Calculated properties

When the band of the symmetric N-H stretch of weakly hydrogen-bonded NH2 bonded to Si (2 modes per cell) at the reacting site after the step N-H* + HfCl4 → N-HfCl3* + HCl on α-cristobalite SiO2(101) with 4.9 NH2 per nm² (1.6 nm² cell) is calculated with PBEsol (remark: one of several forms of this termination; the product may have lower forms), the average length of the stretching bonds is 1.028 Å.